crystal & space group & system & method & remark & result \\
\hline
Ga4As2BrCl & Pm & - & MACE-MPA-0 (machine-learned potential) & doubtful: it relaxed to a cell whose proportions differ from the given one's by over 8% & volume 29.9 Å³ per atom \\
GeBiSbTe4 & #160 & neutral Te-on-Sb antisite, 28-atom cell, from the pure elements & MACE-MPA-0 (machine-learned potential) & doubtful: it includes the strain energy of another functional's geometry & formation energy 0.75 eV \\
BiSb3Se4Te2 & #6 & - & HSE06@PBE & - & computed band gap 0.80 eV \\
Sc4ZnMgN4F4 & #216 & - & DFT (PBE) & - & mean electron effective mass 0.40 electron masses \\
SnLiMg(110) & #216 & 6.7 Å film & DFT (PBE) & doubtful: it includes the strain energy of another functional's geometry & surface energy 0.54 J/m² \\
NbSe2 & - & Se-site As in a sheet, 3.12% As & DFT (PBEsol) & doubtful: the cells may differ in a second way, such as a distortion that only some of them made, so their differences needn't come from the stated change & height between the outermost atoms 3.423 Å; mean distance from the doped site to its 3 nearest neighbours 2.563 Å; change in area per atom -0.256 % \\
PbSn3Se4 & - & ultrathin sheet & DFT (PBE) & doubtful & ionization potential 4.26 eV \\
Al2CoCu & P4/mmm & Mn substituting for Al, 25% Mn & AM05 & - & density of states within about 0.4 eV of the Fermi level 0.481 states/eV per atom; spin polarisation near the Fermi level 6.96 %; net spin moment of the cell 4.578 μB; largest spin moment on one atom 3.098 μB \\